Calculated properties

normal Si-Si bond with an extra H atom near the interface of SiO2 on the (001) face of relaxed Si0.5Ge0.5, 0.7 Å deep in Si0.5Ge0.5, measured from interface 2
functional: HISS
remark: one site in one model; a metastable level in HSE06; the passivant doesn't stay bonded at the defect; the same calculation in HSE06 missed its lab check
transition level above valence band of Si0.5Ge0.5 (0/-1): 0.86 eV

Ta in Im-3m, randomly placed Ir atoms on Ta sites, 12.0 per 100 lattice sites, atoms at rest, averaged over directions
functional: LDA + Kubo-Greenwood on PBEsol geometries
residual resistivity: 28.6 μΩ cm
residual resistivity per defect concentration: 2.4 μΩ cm per % of sites

Sn substituting for Al at the coincidence interface of Al-terminated θ-CuAl2(001) with two sheets of graphene, most stable site, solute coverage 1 atom/1.08 nm², coincidence of 3:20 surface cells, twist angle 15°, in-plane strain in graphene of 3.5% and -0.4%
functional: r2SCAN+rVV10
remark: an idealized interface, with no sites tried inside the graphene
shortest Sn-Cu distance from the solute: 2.63 Å
shortest Sn-Al distance from the solute: 2.77 Å
shortest Sn-C distance from the solute: 3.32 Å
Bader charge of the Sn solute: -0.12 e
Voronoi volume of the Sn solute: 22.8 Å³

transfer of one hydrogen atom from a ligand of adsorbed Ru(acac)3 onto the Ru(10-11) surface to leave adsorbed Ru(CH3C(O)CHC(CH2)O)(acac)2, acac: acetylacetonate
functional: r2SCAN+rVV10//rev-vdW-DF2
remark: the same calculation in rev-vdW-DF2 missed its lab check; close to its periodic image, so may depend on the cell's size
activation barrier from the adsorbed reactant: 0.09 eV

ordered Hf0.5Zr0.5O2 in Pc, Al_Zr defect, total magnetization (μB): 1 for q = 0, 0 for q = -1
functional: HISS
remark: the same atoms are lower as another defect; such barriers missed their lab check, and real ones can be far lower
classical capture barrier from the configuration-coordinate curves (electron capture at charge 0): 2.01 eV
Marcus capture barrier (electron capture at charge 0): 1.70 eV

alpha-quartz SiO2 in P3221, Al on Si's site next to As on Si's site, net spin 1 μB at charge +1 and 0 μB at charge 0
functional: r²SCAN
remark: such energies were too low in their lab check
vertical emission energy if radiative (electron capture at charge +1): 5.96 eV
vertical photoionization energy (hole release from charge +1): 0.64 eV

β-Ga2O3 in C2/m, Ge on Ga's site next to Ti on Ga's site, charge +1, spin 1/2, on the Ga site with 4 O at a mean 1.84 Å and the Ga site with 6 O at a mean 2.00 Å, about C1 symmetry, nucleus: Ga with 6 O at 1.93 to 2.07 Å, 3.05 Å from the atom with the most spin
functional: PBEsol on HSE06 geometries
remark: rough, as it's sensitive to the k-mesh; the isotropic part lacks core polarization
isotropic ⁶⁹Ga hyperfine coupling a: 304 MHz
axial ⁶⁹Ga hyperfine coupling b (A∥ = a + 2b): 1.23 MHz

ScAl in Pm-3m, free-standing 1.85 nm thick (111) film, 19 atomic layers, both faces Al-terminated
functional: PBEsol on rescaled r2SCAN geometries
remark: this method missed its lab check on elements' work functions
work function: 4.54 eV

SiO2 film on (11-20)-oriented 4H-SiC, C atom (bonded to 3 Si at 1.75 to 1.78 Å; 2.9 Å from the defect's centre; 1.0 Å into the 4H-SiC from the interface) at a C vacancy (charge 0; 2.2 Å into the 4H-SiC from the interface) in a stack
functional: HSE06 ΔSCF
remark: atoms' shifts narrowly missed their lab check; one small model of the interface; atoms move off their sites
core-level C 1s binding-energy shift (relative to the mean line inside the 4H-SiC without the defect): -2.02 eV

ordered AlSb0.5As0.5 in P-4m2, Ge_Sb defect, ordered phase of the alloy, optimal growth conditions for incorporation, chemical potentials of 0 eV (Ge) and -0.48 eV (Sb) relative to their elemental references
functional: r2SCAN+rVV10 with HSE06 band edges
remark: not converged with the cell's size; not checked against measurements
formation energy with Fermi level at valence band top (charge 0): 0.68 eV

wurtzite ZnO with Ge on 4.17% of the cation sites and compensating vacancies on 4.17% of the cation sites, stress-free, one quasi-random Zn44Ge2O48 cell, uniform polarization reversal through the layered hexagonal structure
functional: HSE06 on r2SCAN+rVV10 geometries
remark: not checked against measurements
switching barrier: 102.5 meV per formula unit

a-Ga-Zn-O (cation ratio Ga:Zn = 2:1), Zn atom (with a share of the trapped electrons; neighbours O at 1.90, 1.97 and 2.03 Å; nearest metal Ga at 2.46 Å; 1.51 Å from the defect) at an O vacancy (charge 0; the missing O was bonded to 2 Ga and 1 Zn; nearest metals Zn at 1.5 Å, Ga at 1.6 Å, Ga at 1.8 Å, Ga at 3.1 Å and Ga at 3.3 Å)
functional: HSE06 ΔSCF on r2SCAN geometries
remark: not checked against measurements; a learned potential made the glass
core-level Zn 2p binding-energy shift (relative to its element's mean in the defect-free film): 0.00 eV

4H-silicon carbide, Mg_Si–F_C, 4H polytype, charge 0, spin 1/2, on the hexagonal site of C and the quasi-cubic site of Si, about C1 symmetry, nucleus: Si with 4 C at 1.86 to 1.89 Å, 2.93 Å from the atom with the most spin
functional: HSE
remark: this charge is never the stable one
net spin on the atom (in its Voronoi cell): 0.019 electrons
net s spin on the atom (in its PAW sphere): 0.003 electrons
net p spin on the atom (in its PAW sphere): 0.004 electrons
net d spin on the atom (in its PAW sphere): 0.005 electrons

nitrogen on the oxygen site near the interface of a-Al2O3 on a-InGa3Zn2O8, 1.2 Å deep in the a-Al2O3 layer measured from interface 1, bonded to 2 Al and 1 Ga
functional: HISS
remark: one site in one model; shallow levels aren't counted; includes a wider rearrangement of the stack; a more oxidized form may be more stable; a charge that is stable in HSE06 wasn't tried in r2SCAN
stable charge with the Fermi level at the VBM of amorphous InGa3Zn2O8: 5 e
stable charge with the Fermi level at the CBM of amorphous InGa3Zn2O8: -1 e

reaction CO2* → CO* + O* on Ru/Si-terminated CsCl-type RuSi(110) precovered with 6.2 CO per nm², slab cell with a surface area of 0.97 nm²
functional: r2SCAN+rVV10//rev-vdW-DF2
remark: the same calculation in rev-vdW-DF2 missed its lab check on clean surfaces' barriers; any barrier to entering the layer is left out
energy of the transition state relative to the gas-phase reactant: -0.18 eV

F on O's site in amorphous InGaZnO4 of low density (4.75 g/cm³), at an O site originally bonded to Ga at 1.82 Å, In at 2.06 Å, In at 2.11 Å
functional: DD-PBE0
remark: a learned potential made the glass; not checked against measurements; one site in one model
Fermi level, counted upwards from the conduction band minimum, at which the ion takes two electrons and parts into a neutral O vacancy and a distant ion (charge +1): -0.32 eV

a-InGaZnO (In:Ga:Zn = 4:1:1), In atom (with a share of the trapped electrons; neighbours O at 2.13, 2.18, 2.19, 2.28 and 2.36 Å; nearest metal In at 2.92 Å; 2.16 Å from the defect) at an O vacancy (charge 0; the missing O was bonded to 4 In; nearest metals In at 1.9 Å, In at 2.2 Å, In at 2.3 Å, In at 2.7 Å and In at 3.9 Å)
functional: r²SCAN
remark: a learned potential made the glass
gain of s electrons in the atom's sphere (relative to the same atom without the defect): 0.06

MoCl5 on the Ge(100)-(2×1):Cl surface, one Cl on every dimer atom, undissociated, 0.78 molecules/nm²
functional: r2SCAN+rVV10
shortest nonbonded distance from adsorbate Mo to surface Cl: 4.03 Å
largest change in Mo-Cl bond length on adsorption: 0.090 Å

clean m-HfO2(-111), C atom (in C9H17N2Zr; bonded to H, 2 C and Zr; one of 5 alike) of the adsorbed product of the step ZrCp(NMe2)3 → Zr(C5H5)(NMe2)2* + NMe2*, coverage 0.76 × 10¹⁴ cm⁻²
functional: r2SCAN ΔSCF on r2SCAN+rVV10 geometries
remark: its lab check passed, but had no case like this; the product may have lower forms
core-level C 1s binding energy (from the vacuum level of the adsorbate-free surface, calibrated to one measured line): 290.19 eV

NiSi (nickel monosilicide) in Pnma, freestanding [010]-oriented nanowire, 2.04 nm in diameter,, Ni46Si46 per period, 92 atoms in total
functional: r²SCAN
mean change in bond length on relaxing from the ideal cut: -0.8 %
largest distance between nuclei across the wire: 19.6 Å

layered hexagonal (held flat) Zn0.67Mg0.33O with Al on 4.17% of the cation sites and compensating vacancies on 2.08% of the cation sites, stress-free, one quasi-random Zn29Mg16Al2O48 cell
functional: r2SCAN+rVV10
effective coordination number of O: 4.5
mean bond length of O: 2.019 Å

cleavage of Si-O in Si(CF3)(OH)2-OSiH3 by HF in water, Si(CF3)(OH)2-OSiH3 being a cluster model of either a low-k film or a silane monolayer, associative attack at 1 molar etchant, with 3 more water molecules included explicitly
functional: LC-ωPBE-D3(BJ)/SMD//B3LYP-D4
remark: this method missed its lab check
Gibbs energy barrier at 25 °C (largest rise from the reactants or any minimum reached first): 33.3 kJ/mol
log10 of the Eyring rate per bond in s⁻¹ (25 °C, 1 mol/L of etchant): 7.0

Si(100)-(2×1):H with one H bonded to each Si of every dimer, band of the C-C stretch of CH bonded to two C (mixed with the bend of CH bonded to two C; the highest in wavenumber of 4 such; 2 modes per cell) at the reacting site after the step Si-H* + SiPh(OMe)3 → Si-SiPh(OMe)2* + MeOH, 1.2 nm² per periodic cell
functional: GGA-PBEsol
remark: not checked against measurements; the product may have lower forms
infrared intensity (per cell, field normal to the surface): 0.5 km/mol

Re (rhenium) in P6_3/mmc, freestanding [10-10]-oriented nanowire, 0.56 nm in diameter,, 8-atom repeat unit
functional: RPBE on rescaled r2SCAN geometries
remark: this method missed its lab check on elements' work functions
work function: 3.80 eV

4H-SiC (P63mc) with Ti on 2.78% of the C sites (1.3×10²¹ cm⁻³), periodic array of neutral dopants, site beside 4 Si (quasi-cubic), at the undoped r2SCAN lattice, lowest competing form, site symmetry 3m
functional: r²SCAN
remark: not checked against measurements
energy relative to the preferred form with site symmetry m: 0.70 eV
mean nearest-neighbor distance of Ti: 2.299 Å
shortest nearest-neighbor distance of Ti: 2.195 Å
longest nearest-neighbor distance of Ti: 2.610 Å
displacement of Ti from the lattice site: 0.95 Å

wurtzite aluminum nitride, Mg_Al–B_Al, charge 0, spin 1/2, about Cs symmetry, nucleus: Al with 4 N at 1.89 to 1.90 Å, 4.6 Å from the atom with the most spin, mean of 2 alike
functional: r2SCAN on HSE06 geometries
quadrupole coupling eQVzz/h of ²⁷Al: 1.02 MHz
net spin on the atom (in its Voronoi cell): 0.004 electrons

a-Ga-Zn-O (cation ratio Ga:Zn = 5:1), Ga atom (bonded to 4 O; 3.47 Å from the defect) at an O vacancy holding one H (charge -1; as H on metal; the missing O was bonded to 3 Ga; nearest metals Ga at 1.5 Å, Ga at 1.5 Å, Ga at 1.8 Å, Ga at 3.3 Å and Ga at 3.5 Å)
functional: LAK on r2SCAN geometries
remark: such values missed their lab check; a learned potential made the glass; metals trap two of the electrons
quadrupole coupling C_Q of ⁷¹Ga: -16.6 MHz

the gas-phase ion-pair formation e⁻ + PdCp(OH) → Pd(OH)⁻ + Cp⁺ + e⁻
functional: CCSD(T)//ωB97X-D3(BJ)
remark: not checked against measurements; a ground state's spin is unsure
thermochemical threshold energy at 0 K: 9.32 eV

a-In-Zn-O (cation ratio In:Zn = 1:3), Zn atom (bonded to 4 O; 2.13 Å from the defect) at an O vacancy with one H 2.5 Å away (charge -1; as H on metal; the missing O was bonded to 1 In and 3 Zn; the metals nearest to the vacant site are Zn at 1.5 Å, Zn at 1.7 Å, In at 2.1 Å, Zn at 2.1 Å and Zn at 3.1 Å)
functional: r²SCAN
remark: not checked against measurements; a learned potential made the glass; it may ionize in a larger cell; metals trap two of the electrons, and in HSE06 such forms are almost never as stable as charge +1; without the cell's charged background, about 0.2 eV higher per unit of positive charge; with the core hole its sign may differ
initial-state Zn 1s binding-energy shift (relative to its element's mean in the defect-free film): 0.43 eV
initial-state Zn 1s binding-energy shift (relative to the same atom without the defect): 0.81 eV

O dangling bond (backed by one Al) with added H near the interface of amorphous Al2O3 on monolayer WSe2, at a depth of 1.0 Å in amorphous Al2O3 from interface 2
functional: HSE06+D3(BJ)
remark: one site in one model; a nearby site is lower; a lower state of another sort isn't counted; includes a wider rearrangement of the stack; the defect moves or rebonds away from this site; a lower structure may be missing; not checked against measurements
passivation reaction energy (negative if exothermic) exchanging atoms with H2 molecules (Fermi level at mid-gap of monolayer WSe2): -1.72 eV

H3PO4-promoted aqueous-phase hydrolysis of the Si-Ge linkage in the Si(OH)3-GeH3 cluster representing SiGe, associative attack at 1 molar etchant, with 3 more water molecules included explicitly
functional: ωB97M-V/SMD//B3LYP-D4
remark: this method missed its lab check
electronic energy of the product complex relative to the separated reactants: -127.0 kJ/mol

clean m-ZrO2(-111), O atom (in C9H21O3Ti; bonded to C and Ti, and to Zr of the surface; one of 2 alike) of reacted Ti(OiPr)4 (split into C9H21O3Ti (on O and Zr) and C3H7O (on Zr)), coverage 0.56 × 10¹⁴ cm⁻²
functional: PBEsol ΔSCF on r2SCAN+rVV10 geometries
remark: not checked against measurements; other products may be lower
core-level O 1s binding-energy shift (relative to O bonded to C and Ti in gaseous Ti(OiPr)4): 0.37 eV